Simulation summary

Within DFT (r2SCAN), CoSr5P4 [P-1, #2] is found to have a ρ of 3.73 g/cc, a formation energy with respect to competing phases of 80 meV atom⁻¹, a crystal binding energy relative to isolated atoms of 3.80 eV/atom and a DOS at E_F of 0.18 per eV per atom.
Within r2SCAN+U, Ti3SrO4 [Immm, #71] is found to have a ρ of 4.54 g/cc and a formation energy with respect to competing phases of 89 meV atom⁻¹.